First-principles data

When Nb4O5 in Cmmm, no. 65 is calculated with r2SCAN, the area-weighted mean surface energy from the Wulff construction is 1.162 J/m², the area fraction of the dominant facet family in the Wulff shape is 53 %, the equilibrium morphology flatness is 2.07, the elongation of the equilibrium crystal habit is 1.19, the equilibrium crystal shape (ECS) sphericity Ψ is 0.79 and the energy of formation of a 5 nm nanocrystal is -2.255 eV per atom.

When Lu4Zr3O12 in P-1, no. 2 is calculated with r2SCAN, the area-weighted mean surface energy from the Wulff construction is 1.109 J/m², the area fraction of the dominant facet family in the Wulff shape is 27 %, the equilibrium morphology flatness is 1.1, the elongation of the equilibrium crystal habit is 1.07, the equilibrium crystal shape (ECS) sphericity Ψ is 0.86 and the energy of formation of a 5 nm nanocrystal is -3.697 eV per atom.